1. Si$_{3}$Ti$_{5}$ in P6$_{3}$/mcm, Au dopant on a Ti site (AuTi) (15-fold site), 1/20 substitution: PBEsol average DOS within approximately ±0.4 eV of the Fermi level 0.708 states/eV per atom